Calculated properties

CrPt6Ga [No. 123], neutral missing Pt atom (v_Pt) (next to 4 Cr and 8 Pt), pure-element reservoirs, 32-atom supercell by DFT (PBEsol) -> formation energy 1.77 eV
GeSH2 [No. 8], neutral S-on-Ge antisite defect (S_Ge), pure-element reservoirs, 36-atom supercell by r²SCAN+rVV10 -> formation energy 2.19 eV
Pt3Pd3GeSi2 [No. 143], neutral missing Pt atom (v_Pt), pure-element reservoirs, 27-atom supercell by BEEF-vdW (remark: doubtful: it includes the strain energy of another functional's geometry) -> formation energy 1.16 eV
LaFeAl11 [No. 2], neutral H in an interstitial position (H_i), pure-element reservoirs, 26-atom supercell by OFR2 (remark: doubtful: it includes the strain energy of another functional's geometry) -> formation energy 0.18 eV